Calculated properties

r2SCAN molecular dynamics run on amorphous HfO2 with 6.7 OH per nm², then with OH replaced by Br at 0.8 per nm², recoil ejection of HfBr from the surface, kick along the outward normal to the group HfBr as a whole, which has 6 Hf-O bonds to the surface and whose Hf lies 2.37 Å below the highest atom, 1.19 nm² cell at 0 K, one trajectory after a recoil of 15.79 eV (remark: may be off, as the trajectory didn't conserve energy well; a learned potential made the glass) finished: ΔPE at 16.3 fs = 1.68 eV, ΔPE at 32.8 fs = 3.31 eV, ΔPE at 50.8 fs = 4.52 eV, ΔPE at 70.3 fs = 6.02 eV, ΔPE at 91.3 fs = 7.72 eV, ΔPE at 118.3 fs = 7.98 eV
r2SCAN molecular dynamics run on Si(100)-2×1 fully covered by F-Si-Si-F dimers, one impact of a neutral 5 eV F atom, incident along the normal, aimed at a point 0.1 Å from the highest Si atom, on a line that passes 0.59 Å from F 1.5 Å above the top and 0.10 Å from Si at the top, slab at 0 K, depths below the host's highest atom, negative above it (remark: the total energy wasn't well conserved; one trajectory, not a mean) finished: ΔPE at 1.2 fs = -0.24 eV, ΔPE at 9.9 fs = -0.18 eV, ΔPE at 18.8 fs = 0.80 eV, ΔPE at 32.9 fs = 0.39 eV, ΔPE at 48.7 fs = 0.24 eV, ΔPE at 66.1 fs = -0.13 eV